1. α-cristobalite SiO2(101) slab bearing 4.9 single silanols (≡Si-OH) per square nanometer of surface, band of the Si-O stretch of OH bonded to Si (mixed with the bend of OH bonded to Si; motion of the slab's own bonds; the lower in wavenumber of 2 such; 3 modes per cell) at the reacting site after the step O-MoOCl3* + H → O-MoOCl2* + HCl (earlier: MoOCl4 binds at O-H and loses Cl as HCl), lateral cell size 1.6 nm²: r2SCAN+rVV10 (remark: such values missed their lab check in r2SCAN+rVV10; the product may have lower forms) harmonic wavenumber of the lowest mode in the band 882 cm-1, ν̃_harm of the band's highest-wavenumber component 905 cm-1